[HSE06 ΔSCF on r²SCAN geometries] amorphous Ga-Zn oxide (Ga:Zn = 2:1), O atom (neighbours Ga at 1.81 Å (which has 4 O), Ga at 1.87 Å (4 O), Ga at 1.92 Å (5 O)), defect-free, quenched sample 7 (remark: not checked against measurements; a learned potential made the glass): O 1s binding energy relative to the average for oxygen in the defect-free film = -0.05 eV